Simulation summary

Compound, Space group, Case, Functional, Remark, Result
HfTiIr4Zn2, I-4m2, -1.6% biaxial strain in the (001) plane, GAM, -, density of states within about 0.4 eV of the Fermi energy 0.359 states/eV per atom
Ba3CaIr2O8, P-3m1, on the lattice of Ba3CaCo2O8, r2SCAN meta-GGA, -, density of states within about 0.4 eV of the Fermi energy 0.328 states/eV per atom
Zr2PdAuGa2, P3m1, P3m1 order with 50% unlike pairs, DFT (PBEsol), -, density of states within about 0.4 eV of the Fermi energy 0.591 states/eV per atom
V3Si5C8, P3m1, on the lattice of Nb3Si5C8, DFT (PBEsol), -, density of states within about 0.4 eV of the Fermi energy 0.461 states/eV per atom; highest spin magnetic moment among all atomic sites 0.493 μB
Cu3AsSeS3, Amm2, -, DFT-LDA, -, density of states within about 0.4 eV of the Fermi energy 0.280 states/eV per atom
Sc8ZrN6, R-3, at 1.5 GPa, DFT (PBEsol), -, density of states within about 0.4 eV of the Fermi energy 0.357 states/eV per atom
Ag2CuSbSe4, Fmm2, -, MS-PBEl, -, density of states within about 0.4 eV of the Fermi energy 0.364 states/eV per atom
Zr2FeAl3, P6_3/mmc, -, DFT (PBEsol), not the ground state, density of states within about 0.4 eV of the Fermi energy 0.947 states/eV per atom; near-EF spin polarization 5.82 %